Calculated properties

compound & system & theory & remark & result \\
\hline
unsupported (010) nanosheet comprising 6 cationic layers of antipolar Pbca-Hf$_{0.5}$Zr$_{0.5}$O$_{2}$ & indexed on a 10.0 × 5.2 × 5.1 Å cell, Hf and Zr in alternate planes, with 5 H2O taken up on each face per 51 Å² cell & one-shot HSE06 on r2SCAN+rVV10 orbitals and geometries & the same calculation in r2SCAN+rVV10 missed its lab check & surface energy (mean of both faces, relative to the crystal and free H2O at 0 K) -0.13 J/m²; energy change from the bare film (per H2O taken up, negative if favorable) -1.132 eV \\
freestanding HfO$_{2}$ membrane with (111) faces and 5 cation layers, derived from the polar oIII polymorph (Pca2_1) & polar axis c, at +3% biaxial strain, with 1 × (OH⁻ added on the positive face and H⁺ added on the negative face) per 48 Å² cell & PBEsol on r2SCAN+rVV10 geometries & not checked against measurements & surface energy (mean of both faces, relative to the equally strained crystal and free H2O at 0 K) 1.12 J/m²; energy relative to the bulk monoclinic (P21/c) phase without strain and free H2O at 0 K 457.1 meV per cation; energy of the equally strained crystal that it was cut from relative to the bulk monoclinic (P21/c) phase without strain 123.0 meV per cation; energy change from the bare film (per pair of charges put on the faces, taking up H2O, negative if favorable) -1.910 eV \\
free-standing (101) slab of nonpolar orthorhombic (Pbcn) ZrO$_{2}$ with 8 cation layers & indexed on a 5.0 × 5.6 × 5.2 Å cell, with 3 H2O taken up on each face per 41 Å² cell & PBEsol on r2SCAN+rVV10 geometries & the same calculation in r2SCAN+rVV10 missed its lab check; the Pbcn crystal isn't quite a minimum & surface energy (mean of both faces, relative to the crystal and free H2O at 0 K) -0.23 J/m² \\